DFT results

crystal	case	functional	remark	result
cyclic adsorbate cyclo[C(O)CCHCHCCHCHCH2] on a Rh(211) slab	-	rev-vdW-DF2	this method missed its lab check	formation energy taking H2O(g), CH4(g) and H2(g) as reference states 8.14 eV
Ni(CO)2(ads) on NiSi(111) with Ni/Si termination	-	optB88-vdW//rev-vdW-DF2	the same calculation in rev-vdW-DF2 missed its lab check	formation energy referenced to solid Ni and gas-phase CH4, H2O and H2 2.32 eV
Mo(cyclo[CCHCHCHCHCH])(C6H6) on Mo(321)	-	optB88-vdW//rev-vdW-DF2	the same calculation in rev-vdW-DF2 missed its lab check	energy of formation from Mo(s), CH4(g) and H2(g) 9.16 eV
O-site N in amorphous In-Ga mixed oxide ([In]:[Ga] = 1:1)	site: O, original neighbors: Ga 1.89 Å, Ga 1.92 Å, In 2.16 Å, Ga 2.20 Å, Fermi level: CBM, reference states: ½N2 and ½O2	HSE06	a learned potential made the glass; not checked against measurements, and a related check on crystals missed; a single hole may be bound too weakly; one site in one model	formation energy of the defect in the 0 charge state 4.97 eV
O interstitial in amorphous InGaZnO4	at a site where it rests at charge 0 as a peroxide ion, with O bonded to In at 2.15 Å, Ga at 2.20 Å, In at 2.30 Å, and O bonded to Ga at 1.95 Å, Zn at 2.13 Å, Fermi level at the conduction band minimum, against ½O2	r2SCAN	a learned potential made the glass; not checked against measurements, and a related check on crystals missed; one site in one model; includes a lasting rearrangement of the glass	formation energy of the defect in the -2 charge state -0.48 eV
F_O defect in a-In-Ga-Zn-O with a cation ratio of In:Ga:Zn = 1:2:1	averaged across sites, EF at the CBM, relative to half the F2 and half the O2 energies	r2SCAN	a learned potential made the glass; not checked against measurements	formation energy of the defect in the +1 charge state -0.99 eV
cyclic adsorbate cyclo[SiSiSi] on a Ru(10-15) slab	-	optB88-vdW//rev-vdW-DF2	the same calculation in rev-vdW-DF2 missed its lab check; an adsorbate's atoms are at most weakly bonded to each other	ΔEf [SiH4(g)/H2(g) reference] -5.01 eV
H interstitial near the Si(001) interface with Si2N2O	4.3 Å into the amorphous Si2N2O from interface 2, bonded to 1 N at charge +1, bonded to 2 Si at charge -1, Fermi level at the VBM of Si, against H2 molecules	HSE06	one site in one model; its depth differs with its charge; not checked against measurements	formation energy, charge state -1 2.10 eV